Calculated properties

When a Ga atom (bonded to 4 O at 1.83 to 1.90 Å) in low-density a-InGaZnO4 (ρ = 5.24 g/cm³) (defect-free, quenched sample 1) is calculated with HSE06 on r2SCAN geometries (remark: such values missed their lab check; a learned potential made the glass), the ⁷¹Ga quadrupole coupling constant (C_Q) is 14.7 MHz.